{"formula": "Ge(001)-(2×1):H", "case": "reaction Si2H6(g) + H* → Si2H5* + H2(g) (exchange with a surface group; the molecule's Si atom gives one of its own H atoms to the leaving group, and takes the surface's) at a surface Ge atom, 2.56 nm² surface cell", "xc": "r²SCAN+rVV10", "R(Si-Ge) in the transition-state geometry, new bond [Å]": 3.77, "R(Si-H) in the transition-state geometry, new bond [Å]": 2.66, "d(H–H) at the TS (bond formed) [Å]": 1.10, "transition-state interatomic distance of the Si–H bond broken in the reaction, smaller of two values [Å]": 1.55, "TS bond length of the longer of the two Si–H bonds that are cleaved [Å]": 1.64, "d(Ge–H) at the TS (bond cleaved) [Å]": 1.54}